fluorinated monoclinic HfO2(001), with 7.6 bridging F per nm², surface Hf atom (bonded to 4 O and 2 F, and to Cl of the adsorbate; 1.0 Å below the adsorbate-free surface's top heavy atom) beside intact adsorbed HfCl4, coverage 0.95 per nm²; r2SCAN ΔSCF on r2SCAN+rVV10 geometries (remark: its lab check passed, but had no case like this; one of several forms of this termination; the surface is metastable, as it has a lower form; its calibration, in a metal, may not carry over; less sure for a transition metal in a compound); Hf 4f7/2 core-electron binding energy (CEBE) from the adsorbate-free substrate's vacuum level on a scale anchored to one measured line: 22.61 eV